| crystal | symmetry | method | ΔHf [eV/atom] |
|---|---|---|---|
| Ca9Ga10Nb2O42Si6 | P1, No. 1 | DFT-r2SCAN | -2.76 |